Simulation summary

Compound, Space group, Method, Result
TlCdFe2I8, "P1, No. 1", r²SCAN+U+rVV10, nearest neighbours (Fe–I) 2.52 Å; nearest neighbours (Cd–I) 2.87 Å; nearest neighbours (Tl–I) 3.37 Å
Pd2PtBi, "P4/mmm, No. 123", r2SCAN meta-GGA, nearest neighbours (Pd–Bi) 2.91 Å; nearest neighbours (Pd–Pt) 2.91 Å
RbAg2ZnF5, "Immm, No. 71", r2SCAN meta-GGA, nearest neighbours (Zn–F) 2.00 Å; nearest neighbours (Ag–F) 2.37 Å; nearest neighbours (Rb–F) 2.94 Å
MgHfNb2N4, "P2/m, No. 10", r2SCAN meta-GGA, nearest neighbours (Mg–N) 2.16 Å; nearest neighbours (Hf–N) 2.20 Å; nearest neighbours (Nb–N) 2.20 Å
C9H8CuN4O3, "P-1, No. 2", r²SCAN+rVV10, nearest neighbours (Cu–O) 1.95 Å
K2Fe(CO3)2, C2/m, r²SCAN+U, nearest neighbours (C–O) 1.29 Å; nearest neighbours (Fe–O) 2.09 Å; nearest neighbours (K–O) 2.75 Å
Mn3Fe2O8, "C2/m, No. 12", r²SCAN+U, nearest neighbours (Mn–O) 1.86 Å; nearest neighbours (Fe–O) 1.95 Å
La2Pd4InGe3, "P-4m2, No. 115", r2SCAN meta-GGA, nearest neighbours (Pd–Ge) 2.47 Å; nearest neighbours (Pd–In) 2.66 Å; nearest neighbours (La–Pd) 3.31 Å
Mg3Au4Ge, R-3m, r2SCAN meta-GGA, nearest neighbours (Mg–Au) 2.80 Å; nearest neighbours (Au–Ge) 2.85 Å
ordered Fe7Ga0.5Al0.5, "Cmmm, No. 65", r2SCAN meta-GGA, nearest neighbours (Fe–Fe) 2.45 Å; nearest neighbours (Fe–Al) 2.50 Å; nearest neighbours (Fe–Ga) 2.50 Å
K2TcI4Br2, "C2/m, No. 12", r²SCAN+rVV10, nearest neighbours (Tc–Br) 2.52 Å; nearest neighbours (Tc–I) 2.73 Å; nearest neighbours (K–Br) 3.39 Å
Ca2MnPt3Ga4, "P-4m2, No. 115", r2SCAN meta-GGA, nearest neighbours (Pt–Ga) 2.50 Å; nearest neighbours (Mn–Ga) 2.57 Å; nearest neighbours (Ca–Ga) 3.17 Å